Computed values

Formula	Symmetry	Method	Result	lab value
orthorhombic copper tantalum telluride	Fmm2, #42	Boltzmann equation in r2SCAN	off-diagonal fraction κ_OD/κ_L at room temperature (BTE, r2SCAN) 2.41 %; max/min LTC anisotropy at room temperature (DFT-r2SCAN + BTE) 1.69; minimum over directions of the lattice thermal conductivity κ_l at room temperature from r2SCAN Boltzmann transport 1.62 W m-1 K-1; mean relative spectral width of the phonon modes at room temperature from Boltzmann transport theory at the r²SCAN level 2.55 %; orientation-averaged phonon thermal conductivity at room temperature from r²SCAN Boltzmann transport calculations 2.33 W m-1 K-1	-
monoclinic Te4S	C2, #5	Boltzmann equation in r2SCAN+rVV10	off-diagonal fraction κ_OD/κ_L at room temperature (BTE, r2SCAN) 10.11 %; max/min LTC anisotropy at room temperature (DFT-r2SCAN + BTE) 1.82; minimum over directions of the lattice thermal conductivity κ_l at room temperature from r2SCAN Boltzmann transport 0.85 W m-1 K-1; mean relative spectral width of the phonon modes at room temperature from Boltzmann transport theory at the r²SCAN level 2.34 %; orientation-averaged phonon thermal conductivity at room temperature from r²SCAN Boltzmann transport calculations 1.19 W m-1 K-1	-
patronite vanadium tetrasulphide	C2/c, #15	Boltzmann equation in r2SCAN+rVV10	off-diagonal fraction κ_OD/κ_L at room temperature (BTE, r2SCAN) 3.00 %; mean relative spectral width of the phonon modes at room temperature from Boltzmann transport theory at the r²SCAN level 1.10 %	-
HfO2	Pca21	Boltzmann equation in r2SCAN	off-diagonal fraction κ_OD/κ_L at room temperature (BTE, r2SCAN) 3.39 %; lattice thermal conductivity anisotropy κ_max/κ_min at room temperature (r2SCAN) 1.2; r2SCAN phonon thermal conductivity κ_ph in the direction of poorest heat conduction at room temperature 10.26 W m-1 K-1; mean relative phonon linewidth at room temperature (r2SCAN) 1.7 %; orientation-averaged phonon thermal conductivity at room temperature from r²SCAN Boltzmann transport calculations 11.02 W m-1 K-1	HfO2 (phase not stated): thermal conductivity = 1.67 W/(m K) (311 K)
monoclinic MgBe2S3	Cc, #9	Boltzmann equation in r2SCAN	off-diagonal fraction κ_OD/κ_L at room temperature (BTE, r2SCAN) 1.28 %; max/min LTC anisotropy at room temperature (DFT-r2SCAN + BTE) 1.03; minimum over directions of the lattice thermal conductivity κ_l at room temperature from r2SCAN Boltzmann transport 21.82 W m-1 K-1; mean relative spectral width of the phonon modes at room temperature from Boltzmann transport theory at the r²SCAN level 0.65 %; orientation-averaged phonon thermal conductivity at room temperature from r²SCAN Boltzmann transport calculations 22.17 W m-1 K-1; isotropically averaged lattice contribution to the thermal conductivity for a crystallite size of 20 nm at room temperature (DFT, r2SCAN) 5.6 W m-1 K-1	-
tetragonal platinum monosulfide	P4_2/m, #84	Boltzmann equation in r2SCAN	off-diagonal fraction κ_OD/κ_L at room temperature (BTE, r2SCAN) 0.30 %; max/min LTC anisotropy at room temperature (DFT-r2SCAN + BTE) 1.09; minimum over directions of the lattice thermal conductivity κ_l at room temperature from r2SCAN Boltzmann transport 30.02 W m-1 K-1; mean relative spectral width of the phonon modes at room temperature from Boltzmann transport theory at the r²SCAN level 0.15 %; lattice thermal conductivity (κ_xx + κ_yy + κ_zz)/3 at room temperature in r2SCAN 31.9 W m-1 K-1	-
rhombohedral ZnGaPS	R3m, #160	Boltzmann equation in r2SCAN	off-diagonal fraction κ_OD/κ_L at room temperature (BTE, r2SCAN) 0.32 %; max/min LTC anisotropy at room temperature (DFT-r2SCAN + BTE) 1.09; minimum over directions of the lattice thermal conductivity κ_l at room temperature from r2SCAN Boltzmann transport 30.32 W m-1 K-1; mean relative spectral width of the phonon modes at room temperature from Boltzmann transport theory at the r²SCAN level 1.22 %; orientation-averaged phonon thermal conductivity at room temperature from r²SCAN Boltzmann transport calculations 31.23 W m-1 K-1; isotropically averaged lattice contribution to the thermal conductivity for a crystallite size of 20 nm at room temperature (DFT, r2SCAN) 4.4 W m-1 K-1	-
chalcopyrite BeSnAs2	-	Boltzmann equation in r2SCAN	off-diagonal fraction κ_OD/κ_L at room temperature (BTE, r2SCAN) 0.41 %; max/min LTC anisotropy at room temperature (DFT-r2SCAN + BTE) 1.11; minimum over directions of the lattice thermal conductivity κ_l at room temperature from r2SCAN Boltzmann transport 24.04 W m-1 K-1; mean relative spectral width of the phonon modes at room temperature from Boltzmann transport theory at the r²SCAN level 0.27 %; orientation-averaged phonon thermal conductivity at room temperature from r²SCAN Boltzmann transport calculations 25.80 W m-1 K-1	-
BaSnGeSbAs	R3m	Boltzmann equation in r2SCAN	off-diagonal fraction κ_OD/κ_L at room temperature (BTE, r2SCAN) 4.44 %; max/min LTC anisotropy at room temperature (DFT-r2SCAN + BTE) 2.19; minimum over directions of the lattice thermal conductivity κ_l at room temperature from r2SCAN Boltzmann transport 1.19 W m-1 K-1; mean relative spectral width of the phonon modes at room temperature from Boltzmann transport theory at the r²SCAN level 1.75 %; orientation-averaged phonon thermal conductivity at room temperature from r²SCAN Boltzmann transport calculations 2.13 W m-1 K-1	-
orthorhombic YZr2Co2NiSb3	Imm2, #44	Boltzmann equation in r2SCAN	off-diagonal fraction κ_OD/κ_L at room temperature (BTE, r2SCAN) 2.38 %; max/min LTC anisotropy at room temperature (DFT-r2SCAN + BTE) 1.26; minimum over directions of the lattice thermal conductivity κ_l at room temperature from r2SCAN Boltzmann transport 9.86 W m-1 K-1; mean relative spectral width of the phonon modes at room temperature from Boltzmann transport theory at the r²SCAN level 0.53 %; lattice thermal conductivity (κ_xx + κ_yy + κ_zz)/3 at room temperature in r2SCAN 11.5 W m-1 K-1	-
orthorhombic MgGeN2	Pna21	Boltzmann equation in r2SCAN	off-diagonal fraction κ_OD/κ_L at room temperature (BTE, r2SCAN) 0.40 %; max/min LTC anisotropy at room temperature (DFT-r2SCAN + BTE) 1.08; minimum over directions of the lattice thermal conductivity κ_l at room temperature from r2SCAN Boltzmann transport 62.58 W m-1 K-1; mean relative spectral width of the phonon modes at room temperature from Boltzmann transport theory at the r²SCAN level 0.41 %; lattice thermal conductivity (κ_xx + κ_yy + κ_zz)/3 at room temperature in r2SCAN 65.0 W m-1 K-1	-
CaBi2O6	P-31m	Boltzmann equation in r2SCAN	off-diagonal fraction κ_OD/κ_L at room temperature (BTE, r2SCAN) 3.03 %; max/min LTC anisotropy at room temperature (DFT-r2SCAN + BTE) 2.20; minimum over directions of the lattice thermal conductivity κ_l at room temperature from r2SCAN Boltzmann transport 3.74 W m-1 K-1; mean relative spectral width of the phonon modes at room temperature from Boltzmann transport theory at the r²SCAN level 1.51 %; orientation-averaged phonon thermal conductivity at room temperature from r²SCAN Boltzmann transport calculations 6.74 W m-1 K-1	-
cubic dimagnesium silicate	Fd-3m, #227	Boltzmann equation in r2SCAN	off-diagonal fraction κ_OD/κ_L at room temperature (BTE, r2SCAN) 2.00 %; max/min LTC anisotropy at room temperature (DFT-r2SCAN + BTE) 1.00; minimum over directions of the lattice thermal conductivity κ_l at room temperature from r2SCAN Boltzmann transport 33.37 W m-1 K-1; mean relative spectral width of the phonon modes at room temperature from Boltzmann transport theory at the r²SCAN level 0.80 %; lattice thermal conductivity (κ_xx + κ_yy + κ_zz)/3 at room temperature in r2SCAN 33.4 W m-1 K-1	Mg2SiO4 (forsterite, Pnma): thermal conductivity = 3.3 W/(m K) (ceramic)
Na2TaNbO4	Pmma	Boltzmann equation in r2SCAN	off-diagonal fraction κ_OD/κ_L at room temperature (BTE, r2SCAN) 1.00 %; lattice thermal conductivity anisotropy κ_max/κ_min at room temperature (r2SCAN) 6.4; r2SCAN phonon thermal conductivity κ_ph in the direction of poorest heat conduction at room temperature 6.51 W m-1 K-1; mean relative phonon linewidth at room temperature (r2SCAN) 0.9 %; orientation-averaged phonon thermal conductivity at room temperature from r²SCAN Boltzmann transport calculations 25.26 W m-1 K-1	-
Li2Si2O5	Aem2	Boltzmann equation in r2SCAN	off-diagonal fraction κ_OD/κ_L at room temperature (BTE, r2SCAN) 4.32 %; lattice thermal conductivity anisotropy κ_max/κ_min at room temperature (r2SCAN) 1.6; r2SCAN phonon thermal conductivity κ_ph in the direction of poorest heat conduction at room temperature 9.04 W m-1 K-1; mean relative phonon linewidth at room temperature (r2SCAN) 1.3 %; orientation-averaged phonon thermal conductivity at room temperature from r²SCAN Boltzmann transport calculations 11.37 W m-1 K-1	-
rhombohedral ZnAlAsS	R3m, #160	Boltzmann equation in r2SCAN	off-diagonal fraction κ_OD/κ_L at room temperature (BTE, r2SCAN) 0.56 %; max/min LTC anisotropy at room temperature (DFT-r2SCAN + BTE) 1.00; r2SCAN phonon thermal conductivity κ_ph in the direction of poorest heat conduction at room temperature 17.5 W m-1 K-1; mean relative spectral width of the phonon modes at room temperature from Boltzmann transport theory at the r²SCAN level 0.99 %; orientation-averaged phonon thermal conductivity at room temperature from r²SCAN Boltzmann transport calculations 17.55 W m-1 K-1	-
wurtzite carborundum	-	Boltzmann equation in r2SCAN	off-diagonal fraction κ_OD/κ_L at room temperature (BTE, r2SCAN) 0.00 %; max/min LTC anisotropy at room temperature (DFT-r2SCAN + BTE) 1.17; minimum over directions of the lattice thermal conductivity κ_l at room temperature from r2SCAN Boltzmann transport 428.99 W m-1 K-1; mean relative spectral width of the phonon modes at room temperature from Boltzmann transport theory at the r²SCAN level 0.10 %; lattice thermal conductivity (κ_xx + κ_yy + κ_zz)/3 at room temperature in r2SCAN 477.55 W m-1 K-1	SiC (6H, P63mc): thermal conductivity = 4.9 W/(cm K) (300 K)
ZnGeN2	Pna21	Boltzmann equation in r2SCAN	off-diagonal fraction κ_OD/κ_L at room temperature (BTE, r2SCAN) 1.02 %; max/min LTC anisotropy at room temperature (DFT-r2SCAN + BTE) 1.25; minimum over directions of the lattice thermal conductivity κ_l at room temperature from r2SCAN Boltzmann transport 52.36 W m-1 K-1; mean relative spectral width of the phonon modes at room temperature from Boltzmann transport theory at the r²SCAN level 0.66 %; orientation-averaged phonon thermal conductivity at room temperature from r²SCAN Boltzmann transport calculations 57.63 W m-1 K-1; isotropically averaged lattice contribution to the thermal conductivity for a crystallite size of 20 nm at room temperature (DFT, r2SCAN) 5.9 W m-1 K-1	-
tetragonal CuHg2GaS4	I-4, #82	Boltzmann equation in r2SCAN	off-diagonal fraction κ_OD/κ_L at room temperature (BTE, r2SCAN) 11.10 %; max/min LTC anisotropy at room temperature (DFT-r2SCAN + BTE) 1.02; minimum over directions of the lattice thermal conductivity κ_l at room temperature from r2SCAN Boltzmann transport 0.91 W m-1 K-1; mean relative spectral width of the phonon modes at room temperature from Boltzmann transport theory at the r²SCAN level 3.70 %; orientation-averaged phonon thermal conductivity at room temperature from r²SCAN Boltzmann transport calculations 0.92 W m-1 K-1; isotropically averaged lattice contribution to the thermal conductivity for a crystallite size of 20 nm at room temperature (DFT, r2SCAN) 0.48 W m-1 K-1	-
stannite copper cadmium germanium selenide	-	Boltzmann equation in r2SCAN	off-diagonal fraction κ_OD/κ_L at room temperature (BTE, r2SCAN) 2.88 %; lattice thermal conductivity anisotropy κ_max/κ_min at room temperature (r2SCAN) 1.1; r2SCAN phonon thermal conductivity κ_ph in the direction of poorest heat conduction at room temperature 3.85 W m-1 K-1; mean relative phonon linewidth at room temperature (r2SCAN) 3.8 %; orientation-averaged phonon thermal conductivity at room temperature from r²SCAN Boltzmann transport calculations 4.15 W m-1 K-1	-
LiGa3SnP4	P3m1	Boltzmann equation in r2SCAN+rVV10	off-diagonal fraction κ_OD/κ_L at room temperature (BTE, r2SCAN) 0.97 %; r2SCAN+rVV10 anisotropy ratio (max/min) of the lattice thermal conductivity at room temperature 8.3; lattice thermal conductivity along the least conductive direction at room temperature (dispersion-corrected r2SCAN) 1.74 W m-1 K-1; mean phonon Γ/ω (r2SCAN+vdW, 300 K) 2.1 %; orientation-averaged phonon thermal conductivity at room temperature from r²SCAN Boltzmann transport calculations 10.14 W m-1 K-1	-
LuHO	P21/c	Boltzmann equation in r2SCAN	off-diagonal fraction κ_OD/κ_L at room temperature (BTE, r2SCAN) 1.00 %; max/min LTC anisotropy at room temperature (DFT-r2SCAN + BTE) 2.03; minimum over directions of the lattice thermal conductivity κ_l at room temperature from r2SCAN Boltzmann transport 14.64 W m-1 K-1; mean relative spectral width of the phonon modes at room temperature from Boltzmann transport theory at the r²SCAN level 1.00 %; orientation-averaged phonon thermal conductivity at room temperature from r²SCAN Boltzmann transport calculations 23.55 W m-1 K-1; isotropically averaged lattice contribution to the thermal conductivity for a crystallite size of 20 nm at room temperature (DFT, r2SCAN) 6.1 W m-1 K-1	-
tetragonal Cu4CdZnSn2S8	P-42m, #111	Boltzmann equation in r2SCAN	off-diagonal fraction κ_OD/κ_L at room temperature (BTE, r2SCAN) 3.18 %; max/min LTC anisotropy at room temperature (DFT-r2SCAN + BTE) 1.24; minimum over directions of the lattice thermal conductivity κ_l at room temperature from r2SCAN Boltzmann transport 5.97 W m-1 K-1; mean relative spectral width of the phonon modes at room temperature from Boltzmann transport theory at the r²SCAN level 2.03 %; lattice thermal conductivity (κ_xx + κ_yy + κ_zz)/3 at room temperature in r2SCAN 6.94 W m-1 K-1	-
GeO	P212121	Boltzmann equation in r2SCAN	off-diagonal fraction κ_OD/κ_L at room temperature (BTE, r2SCAN) 9.02 %; max/min LTC anisotropy at room temperature (DFT-r2SCAN + BTE) 1.06; minimum over directions of the lattice thermal conductivity κ_l at room temperature from r2SCAN Boltzmann transport 2.58 W m-1 K-1; mean relative spectral width of the phonon modes at room temperature from Boltzmann transport theory at the r²SCAN level 2.81 %; orientation-averaged phonon thermal conductivity at room temperature from r²SCAN Boltzmann transport calculations 2.64 W m-1 K-1	-
SrMg5P4	P-3m1	Boltzmann equation in r2SCAN	off-diagonal fraction κ_OD/κ_L at room temperature (BTE, r2SCAN) 11.29 %; max/min LTC anisotropy at room temperature (DFT-r2SCAN + BTE) 1.14; minimum over directions of the lattice thermal conductivity κ_l at room temperature from r2SCAN Boltzmann transport 2.13 W m-1 K-1; mean relative spectral width of the phonon modes at room temperature from Boltzmann transport theory at the r²SCAN level 3.49 %; lattice thermal conductivity (κ_xx + κ_yy + κ_zz)/3 at room temperature in r2SCAN 2.3 W m-1 K-1	-
rhombohedral SnGeTe2	R3m, #160	Boltzmann equation in r2SCAN+rVV10	off-diagonal fraction κ_OD/κ_L at room temperature (BTE, r2SCAN) 1.00 %; max/min LTC anisotropy at room temperature (DFT-r2SCAN + BTE) 7.40; minimum over directions of the lattice thermal conductivity κ_l at room temperature from r2SCAN Boltzmann transport 0.62 W m-1 K-1; mean relative spectral width of the phonon modes at room temperature from Boltzmann transport theory at the r²SCAN level 1.60 %; orientation-averaged phonon thermal conductivity at room temperature from r²SCAN Boltzmann transport calculations 3.28 W m-1 K-1	-
orthorhombic CaPt3O6	Immm, #71	Boltzmann equation in r2SCAN	off-diagonal fraction κ_OD/κ_L at room temperature (BTE, r2SCAN) 1.14 %; mean relative spectral width of the phonon modes at room temperature from Boltzmann transport theory at the r²SCAN level 0.85 %	-
orthorhombic Be2SnGeP4	Pmn2_1, #31	Boltzmann equation in r2SCAN	off-diagonal fraction κ_OD/κ_L at room temperature (BTE, r2SCAN) 0.29 %; max/min LTC anisotropy at room temperature (DFT-r2SCAN + BTE) 1.67; minimum over directions of the lattice thermal conductivity κ_l at room temperature from r2SCAN Boltzmann transport 26.91 W m-1 K-1; mean relative spectral width of the phonon modes at room temperature from Boltzmann transport theory at the r²SCAN level 0.28 %; lattice thermal conductivity (κ_xx + κ_yy + κ_zz)/3 at room temperature in r2SCAN 34.2 W m-1 K-1	-
rhombohedral LaSn6Ru3IrTe6	R3, #146	Boltzmann equation in r2SCAN	off-diagonal fraction κ_OD/κ_L at room temperature (BTE, r2SCAN) 9.00 %; max/min LTC anisotropy at room temperature (DFT-r2SCAN + BTE) 1.11; minimum over directions of the lattice thermal conductivity κ_l at room temperature from r2SCAN Boltzmann transport 1.68 W m-1 K-1; mean relative spectral width of the phonon modes at room temperature from Boltzmann transport theory at the r²SCAN level 1.10 %; lattice thermal conductivity (κ_xx + κ_yy + κ_zz)/3 at room temperature in r2SCAN 1.74 W m-1 K-1	-
monoclinic KInSb3P	P2_1/m, #11	Boltzmann equation in r2SCAN	off-diagonal fraction κ_OD/κ_L at room temperature (BTE, r2SCAN) 2.54 %; max/min LTC anisotropy at room temperature (DFT-r2SCAN + BTE) 4.51; minimum over directions of the lattice thermal conductivity κ_l at room temperature from r2SCAN Boltzmann transport 0.95 W m-1 K-1; mean relative spectral width of the phonon modes at room temperature from Boltzmann transport theory at the r²SCAN level 1.40 %; orientation-averaged phonon thermal conductivity at room temperature from r²SCAN Boltzmann transport calculations 2.35 W m-1 K-1	-
orthorhombic silicon monotelluride	Cmc2_1, #36	Boltzmann equation in r2SCAN+D4	off-diagonal fraction κ_OD/κ_L at room temperature (BTE, r2SCAN) 0.24 %; mean phonon thermal conductivity κ_ph at room temperature calculated using r2SCAN with van der Waals corrections 9.7 W m-1 K-1; mean relative spectral width of the phonon modes at room temperature from Boltzmann transport theory at the r²SCAN level 0.79 %; minimum over directions of the lattice thermal conductivity κ_l at room temperature from r2SCAN Boltzmann transport 1.34 W m-1 K-1; max/min LTC anisotropy at room temperature (DFT-r2SCAN + BTE) 10.59	-
cubic Cd3ZnSe4	P-43m, #215	Boltzmann equation in r2SCAN+rVV10	off-diagonal fraction κ_OD/κ_L at room temperature (BTE, r2SCAN) 3.00 %; max/min LTC anisotropy at room temperature (DFT-r2SCAN + BTE) 1.00; minimum over directions of the lattice thermal conductivity κ_l at room temperature from r2SCAN Boltzmann transport 4.99 W m-1 K-1; mean relative spectral width of the phonon modes at room temperature from Boltzmann transport theory at the r²SCAN level 2.50 %; orientation-averaged phonon thermal conductivity at room temperature from r²SCAN Boltzmann transport calculations 4.99 W m-1 K-1	-